Computed values

Ca$_{2}$AlNbO$_{6}$ [Fm$\bar{3}$m] was studied in HSE06 hybrid DFT, where its energy of formation equals -3.05 eV/atom.